First-principles data

At the r2SCAN meta-GGA level, AuMgBa in P4/nmm shows a basal-plane resistivity due to electron-phonon scattering at 300 K of 25.13 μΩ-cm, an e-ph coupling constant of 0.451 and an electron MFP at 300 K of 5.805 nm.
At the r2SCAN meta-GGA level, Zn₃Pd₂Sc₃Si in P6̄2m shows a basal-plane resistivity due to electron-phonon scattering at 300 K of 43.43 μΩ-cm, a phonon-limited resistivity along the c axis at 300 K of 14.81 μΩ-cm, an e-ph coupling constant of 0.462 and an electron MFP at 300 K of 6.098 nm.
According to DFT (PBEsol), ZnCuNiLa in R3m (on the lattice of YNiCuZn) has a basal-plane resistivity due to electron-phonon scattering at 300 K of 19.93 μΩ-cm, a phonon-limited resistivity along the c axis at 300 K of 55.09 μΩ-cm, an e-ph coupling constant of 0.545 and an electron MFP at 300 K of 5.162 nm.
According to r2SCAN meta-GGA, Ir₃NiSc₄ in I4/mmm has a basal-plane resistivity due to electron-phonon scattering at 300 K of 13.94 μΩ-cm, a phonon-limited resistivity along the c axis at 300 K of 4.939 μΩ-cm, an e-ph coupling constant of 0.139 and an electron MFP at 300 K of 18.53 nm.
At the r2SCAN meta-GGA level, ZnRuZr₂ in P4/mmm (on the lattice of Ti2RuZn) shows a basal-plane resistivity due to electron-phonon scattering at 300 K of 13.94 μΩ-cm, a phonon-limited resistivity along the c axis at 300 K of 18.66 μΩ-cm, an e-ph coupling constant of 0.278 and an electron MFP at 300 K of 10.57 nm.
According to r2SCAN meta-GGA, CuIrNb₂ in P4/mmm has a basal-plane resistivity due to electron-phonon scattering at 300 K of 30.21 μΩ-cm, a phonon-limited resistivity along the c axis at 300 K of 41.06 μΩ-cm, an e-ph coupling constant of 1.223 and an electron MFP at 300 K of 2.707 nm.
At the r2SCAN meta-GGA level, SnZrHfC in P6̄m2 shows a basal-plane resistivity due to electron-phonon scattering at 300 K of 14.27 μΩ-cm, a phonon-limited resistivity along the c axis at 300 K of 53.30 μΩ-cm, an e-ph coupling constant of 0.376 and an electron MFP at 300 K of 8.366 nm.
At the r2SCAN meta-GGA level, PdRh in R3̄m shows a basal-plane resistivity due to electron-phonon scattering at 300 K of 10.15 μΩ-cm, a phonon-limited resistivity along the c axis at 300 K of 8.601 μΩ-cm, an e-ph coupling constant of 0.430 and an electron MFP at 300 K of 5.190 nm.
At the DFT (PBEsol) level, Al₂Ti₆As in P6̄2m (on the lattice of Ti6Ga2As) shows a basal-plane resistivity due to electron-phonon scattering at 300 K of 141.7 μΩ-cm, a phonon-limited resistivity along the c axis at 300 K of 24.07 μΩ-cm, an e-ph coupling constant of 0.424 and an electron MFP at 300 K of 3.035 nm.
According to r2SCAN meta-GGA, In₄CuNi in I422 has a basal-plane resistivity due to electron-phonon scattering at 300 K of 10.95 μΩ-cm, a phonon-limited resistivity along the c axis at 300 K of 12.77 μΩ-cm, an e-ph coupling constant of 0.552 and an electron MFP at 300 K of 9.053 nm.
At the r2SCAN meta-GGA level, NiCaGeH in P4/nmm shows a basal-plane resistivity due to electron-phonon scattering at 300 K of 18.28 μΩ-cm, a phonon-limited resistivity along the c axis at 300 K of 190.4 μΩ-cm, an e-ph coupling constant of 0.398 and an electron MFP at 300 K of 6.893 nm.
At the r2SCAN meta-GGA level, Cu₄Zr₃Ge₂ in P6̄2m (remark: doubtful) shows a basal-plane resistivity due to electron-phonon scattering at 300 K of 81.70 μΩ-cm, a phonon-limited resistivity along the c axis at 300 K of 73.87 μΩ-cm, an e-ph coupling constant of 0.295 and an electron MFP at 300 K of 5.145 nm.
According to r2SCAN meta-GGA, Cu₄Ru in I4/mmm has a basal-plane resistivity due to electron-phonon scattering at 300 K of 10.79 μΩ-cm, a phonon-limited resistivity along the c axis at 300 K of 29.04 μΩ-cm, an e-ph coupling constant of 0.811 and an electron MFP at 300 K of 8.497 nm.
At the r2SCAN meta-GGA level, W₃Nb in P4₂/mmc shows a basal-plane resistivity due to electron-phonon scattering at 300 K of 31.07 μΩ-cm, a phonon-limited resistivity along the c axis at 300 K of 31.14 μΩ-cm, an e-ph coupling constant of 0.658 and an electron MFP at 300 K of 4.632 nm.
According to r2SCAN meta-GGA, ZnHfTi₂ in I4/mmm has a basal-plane resistivity due to electron-phonon scattering at 300 K of 68.22 μΩ-cm, a phonon-limited resistivity along the c axis at 300 K of 70.82 μΩ-cm, an e-ph coupling constant of 0.442 and an electron MFP at 300 K of 3.409 nm.
According to r2SCAN meta-GGA, Cu₄Ni₂Y in I4/mmm (on the lattice of YNi2Zn4) (remark: doubtful) has a basal-plane resistivity due to electron-phonon scattering at 300 K of 13.81 μΩ-cm.